Sc6NbO12 (R-3), neutral O vacancy (3-fold site), 38-atom cell, from the pure elements by GGA-PBEsol → defect formation enthalpy ΔH$_f$ -0.8 eV
trigonal NiAuIn$_2$ (P-3m1), (11-20) face, 4.2 Å thick film by HSE → vacuum work function 4.2 eV